Calculated properties

With CCSD(T)//ωB97X-D3(BJ), we obtain for the gas-phase dissociative electron attachment e⁻ + RhH(chd) → Rh(chd) + H⁻ (chd: 1,3-cyclohexadiene) (remark: not checked against measurements; some of this molecule's thresholds have a large triples correction) a thermochemical threshold E_th(0 K) of 2.38 eV.
Calculations on interstitial Cr in TiN (Fm-3m) with RPBE on r²SCAN geometries (remark: not checked against measurements) yield a heat of solution of Cr from bulk chromium of 7.21 eV.